First-principles data

compound  system  functional  remark  solute segregation energy from its most stable site in bulk Cu to the most favourable segregation site (negative for exothermic segregation) [eV]
Ag in the core of the Σ13 (510)[001] STGB in FCC Cu  number of solute atoms per unit GB area = 1.02 nm⁻²  RPBE  the same calculation in r2SCAN missed its lab check  -0.75